First-principles data

According to PBEsol, randomly placed Si vacancies in YSi (space group Cmcm) (6.2 per 100 lattice sites, or 12% of the Si sites, begun with parallel moments) (remark: relaxed without spin) has a root-mean-square displacement of atoms from their ideal lattice positions of 0.06 Å and a maximum principal strain relative to the perfect crystal at equal volume, in any cell, ±2 percentage points of 1.9 %. At the PBEsol level, antisite disorder in Al3Y (space group P63/mmc) (long-range order parameter 0.00, where 1 is ordered and 0 random) (remark: the lattice partly rebuilt itself on relaxing; a cell changed shape, which a film might not allow) shows a root-mean-square displacement of atoms from their ideal lattice positions of 1.38 Å and a maximum principal strain relative to the perfect crystal at equal volume, in any cell, ±2 percentage points of 9.5 %. At the PBEsol level, randomly placed Ti atoms on Ni sites in NiSi (space group Pnma) (12.0 per 100 lattice sites, or 24% of the Ni sites) (remark: the lattice partly rebuilt itself on relaxing; a cell changed shape, which a film might not allow) shows a root-mean-square displacement of atoms from their ideal lattice positions of 0.35 Å and a maximum principal strain relative to the perfect crystal at equal volume, in any cell, ±2 percentage points of 9.9 %. According to PBEsol, randomly placed Rh atoms on Mo sites in Mo (space group Im-3m) (12.0 per 100 lattice sites) has a root-mean-square displacement of atoms from their ideal lattice positions of 0.08 Å and a maximum principal strain relative to the perfect crystal at equal volume, in any cell, ±2 percentage points of 0.2 %.